Calculations on monoclinic Ba2TlNbO6 (C2/m) with hybrid DFT (HSE06) yield a minimum Tl–neighbor distance d_min of 2.237 Å.